Computed values

Experiment gives BN (cubic, F-43m) an electron affinity of -0.3 eV. rVV10 gives an atomically thin sheet of boron nitride (space group P-6m2) (2 layers thick) (remark: doubtful) an electron affinity (EA) of 1.42 eV.